PBEsol+D3 gives monoclinic In3Al3P2As4 [Cm, #8] (+1.6% biaxial strain in the (010) plane, other dimensions held) a theoretical minimum direct energy gap of 0.744 eV.